- La6BiAsO12 (space group #148): r2SCAN meta-GGA volume 17.3 Å³/atom
- Na2CaSnSTe3 (space group #8), ε_biax = +3% in the (100) plane, all other strains zero: DFT (PBEsol) (remark: without LO-TO splitting) top zone-centre optical mode 300 1/cm